Calculated properties

HfZrGeSi3N8 in Pm / DFT-PBEsol / average nearest-neighbor distance around Ge (CN = 4) 1.857 Å / average nearest-neighbor distance around Zr (CN = 4) 2.005 Å
SnGe2Si5 in Cm / DFT (r2SCAN) / average nearest-neighbor distance around Ge (CN = 4) 2.425 Å
SnGe3S6Se2 in P1 / DFT (r2SCAN) / average nearest-neighbor distance around Ge (CN = 4) 2.263 Å
Mg2GeSiN4 in P21 / DFT-PBE / average nearest-neighbor distance around Ge (CN = 4) 1.877 Å